DFT results

With PET-OMat-S (machine-learned potential), we obtain for tetragonal Sn2PbBaSe6 [P4/mmm, #123] a formation energy per atom of -0.47 eV/atom.

With HSE06@PBE, we obtain for Al2GaP3 [Cc] (+1.5% biaxial strain in the (001) plane) a calculated min. direct gap of 2.615 eV.